Simulation summary

Ti$_2$Ag$_2$C (space group No. 166)
functional: DFT (LDA)
atomic volume: 13.9 Å³ per atom